Simulation summary

(110)-oriented RbAu surface (Pm-3m), outermost layer RbAu, subsurface RbAu, from the bulk band edges by DFT (r2SCAN) → EA 2.8 eV
(110)-oriented ordered Mg0.5Cd0.5Te surface (I-42d), outermost layer MgCdTe2, subsurface MgCdTe2, from the bulk band edges by r2SCAN+rVV10 → EA 3.8 eV
(100)-oriented Ca4As2S surface (I-42d), outermost layer half a layer of S, subsurface 2 Ca, from the bulk band edges by DFT (r2SCAN) → EA 1.8 eV
(001)-oriented CH5B9Br5Cs surface (P4/nmm), outermost layer H, subsurface C, 4 H, 4 B and 4 B, from the bulk band edges by hybrid DFT (HSE06) → EA 2.1 eV
Ca2Cu3O5 (Cmmm), (100) surface, ending in Ca2Cu3O5 over Ca2Cu3O5, from the bulk band edges by DFT (r2SCAN) → EA 4.0 eV
(100)-oriented Sr2Ca2SbAsO surface (I4mm), outermost layer Sr2Ca2SbAsO, subsurface Sr2Ca2SbAsO, from the bulk band edges by hybrid DFT (HSE06) → EA 2.2 eV
Zn2MoO4(TeO3) (P21), (001) surface, ending in ZnO over O, from the bulk band edges by DFT (r2SCAN) → EA 3.7 eV
(112)-oriented K2Na(NH2)3 surface (P4_2/m), outermost layer 2 H (out of NH4), subsurface half a layer of K, NH2 (out of NH4) and N, from the bulk band edges by DFT (r2SCAN) → EA 1.1 eV
(010)-oriented blödite-type Na2Ni(SO4)2·4H2O surface, outermost layer O, subsurface O, S (out of SO), OH, O (out of SO), H, OH and Na, from the bulk band edges by r2SCAN+U → EA 4.5 eV
(111)-oriented half-Heusler ScPdSb surface, outermost layer Sc, subsurface Pd, from the bulk band edges by hybrid DFT (HSE06) → EA 3.0 eV
(001)-oriented Ag2HgSiTe2Se2 surface (C2), outermost layer half a layer of Hg, subsurface Te, from the bulk band edges by hybrid DFT (HSE06) → EA 4.4 eV
(11-1)-oriented Cu2HgSiSe3S surface (Cm), outermost layer half a layer of Hg, subsurface S, from the bulk band edges by DFT (r2SCAN) → EA 4.5 eV